Simulation summary

formula, space group, system, method, remark, result
Al1 In3 P1 Sb3, R3m, -, PET-OMAD-S (machine-learned potential), -, bulk elastic modulus 47 GPa
Au5 Cu6 Ni1 (010), Cmmm, 5.8 Å film, HSE06, doubtful, density of states within about 0.2 eV of the Fermi energy 0.275 states/eV per atom
FeZn2, Cmcm, "(001) surface, 4.2 Å film", r2SCAN+rVV10, -, magnetization M 0.98 μB per atom
Co2 Ga2 Sn1 (0001), P-3m1, 14.6 Å film, r2SCAN, -, surface formation energy 1.62 J/m²
A15 Nb3Ge, Pm-3n, "Re substituting for Nb, 1 in 24", HSE06, "doubtful: the cells may differ in a second way, such as a distortion that only some of them made, so their differences needn't come from the stated change", energy of substitution -0.37 eV
Rh1 Ti2, I4/mmm, "point defect Pd_Rh, 1 in 9", HSE06, doubtful, energy of substitution 0.95 eV
Ag2 Hg1 S3 Si1 Te1 (010), Cm, 11.9 Å film, vdW-DF3-opt1, -, calculated lowest direct band-gap energy E_dir 0.995 eV
Ga1 Mg1 Pd1 Rh1, F-43m, -, PBEsol, -, density of states within about 0.4 eV of the Fermi energy 0.388 states/eV per atom
Ba1 O6 Sr1 Ta1 Y1, I-4, -, MN12-L, doubtful, hole effective mass (harmonic mean over directions) 3.011 m0
Ag1 Mg1 Rb1 Te2 (100), I-4m2, 9.0 Å film, SevenNet-0 (machine-learned potential), "doubtful: the cells may differ in a second way, such as a distortion that only some of them made, so their differences needn't come from the stated change", surface formation energy 0.20 J/m²
Ga1 In4 Se2 Te3 (010), R3m, 8.4 Å film, LDA, -, density of states within about 0.2 eV of the Fermi energy 0.281 states/eV per atom
Al1 As3 Ga1 In3 Sb2, Cm, -, r2SCAN, -, mean interatomic distance between gallium and its 4 nearest neighbouring atoms 2.604 Å; mean interatomic distance between indium and its 4 nearest neighbouring atoms 2.707 Å
CsKNiC4N4, C2/c, "neutral N vacancy (site 1 of 2), 44-atom cell", LDA, doubtful, calculated width of the largest electronic gap close to EF 1.250 eV
Hg2 Li1 S4 Tl1, I-42m, "point defect Au_Hg, 1 in 8", r2SCAN, doubtful, total spin moment per cell 0.333 μB; largest atomic spin magnetic moment 0.090 μB
Au3 Nb1 Te4, P-43m, "point defect Bi_Te, 1 in 16", PBEsol, doubtful, energy of substitution 1.06 eV
Ga4 Mn5 V1 (110), P4/mmm, 6.0 Å film, r2SCAN, doubtful: it includes the strain energy of another functional's geometry, surface formation energy 1.12 J/m²
Pd2AgSn4, R-3m, -, optPBE-vdW, -, density of states within about 0.4 eV of the Fermi energy 0.392 states/eV per atom
C2 La1 Li1 N4, P2_1/m, "point defect Cd_Li, 1 in 4", r2SCAN, "doubtful: the moment doesn't fit the electron count, so bands are partly filled on this k-mesh", total spin moment per cell 0.556 μB; largest atomic spin magnetic moment 0.061 μB
Hf2CoCu3Al2, P3m1, "neutral Hf vacancy (8-fold site), 32-atom cell", optB88-vdW, -, density of states within about 0.4 eV of the Fermi energy 0.559 states/eV per atom
N2 W1 Y1 (001), Pnma, 5.2 Å film, PBEsol, -, surface formation energy 2.63 J/m²
Al2 Ba1 Ga2 Sr1, P4mm, "point defect H_i^0, 24-atom cell, from the pure elements", HSE06, doubtful: it includes the strain energy of another functional's geometry, defect formation enthalpy ΔHf -0.39 eV
SnSeTe, Pnma, "(010) surface, 8.1 Å film", HSE06, -, valence band maximum below the vacuum level 5.21 eV
La2Ni2O5, P42/m, "(110) surface, 9.3 Å film", PBEsol, -, valence band maximum below the vacuum level 2.68 eV
AgAlGeO4, I-4, "Zn substituting for Al, 1 in 5", r2SCAN, -, total spin moment per cell 1 μB; largest atomic spin magnetic moment 0.116 μB
V4AlC2P, P-6m2, "Si substituting for C, 1 in 8", rev-vdW-DF2, -, density of states within about 0.4 eV of the Fermi energy 0.551 states/eV per atom
ordered Hf0.5Zr0.5N, Pmmn, -, PET-OMat-S (machine-learned potential), -, GH 132.9 GPa; Hill-averaged Young's modulus 337.3 GPa; Poisson's ratio (Hill) 0.269; polycrystalline longitudinal sound velocity 6.367 km/s; isotropic aggregate VS 3.578 km/s; Debye temperature (elastic) 519.0 K
Ga1 K1 Se2 (001), C2/c, 16.1 Å film, HISS, doubtful: it includes the strain energy of another functional's geometry, surface formation energy 0.32 J/m²
Nb1 Rh8 (001), I4/mmm, 5.7 Å film, HSE06, -, calculated VBM–CBM gap 0.00 eV
O5 Sc2 Sr2 (010), C2/m, 8.2 Å film, HISS, -, calculated VBM–CBM gap 4.73 eV
Br2 Cs1 I1 (10-10), R-3m, 11.1 Å film, HSE06, -, valence band maximum below the vacuum level 6.57 eV
YbCuAl2, C2/m, "Hf substituting for Yb (20-fold site), 1 in 9", r2SCAN, -, energy of substitution 1.02 eV
Au5 Bi1 S4, P-1, "point defect P_S (2-fold site), 1 in 12", r2SCAN, -, lattice parameter a 4.312 Å; b-axis lattice constant 7.759 Å; cell length c 7.678 Å; average bond length at the dopant site (2 nearest neighbors) 2.287 Å; relative change in volume per atom 1.208 %